DFT results

Q: What does DFT (r2SCAN) give for Sbᵢ migration in θ-Al₂O₃ (charge state -1)?
A: The E_m along [0 1 0] is 0.31 eV.

Q: What does hybrid DFT (HSE06) give for V(Mg)-mediated Sn(Mg) diffusion in rock-salt MgO (charge state 0)?
A: The E_m (3D) is 3.03 eV and the peak energy of the highest guest-atom jump is 3.03 eV.

Task: estimate the hybrid DFT (HSE06) result for vacancy-mediated Cl self-diffusion in CsCl-type CsCl (charge state +1) (remark: not checked against measurements).
Answer: migration energy for a nearest-neighbour jump of 4.14 Å 0.29 eV

Task: estimate the hybrid DFT (HSE06) result for V(C)-mediated As(C) diffusion in diamond-cubic C (charge state -1) (remark: r2SCAN's barrier changed by -0.77 eV from the smaller supercell to the larger, so it may not be converged in the cell's size).
Answer: E_m (3D) 8.65 eV and peak energy of the highest guest-atom jump 8.65 eV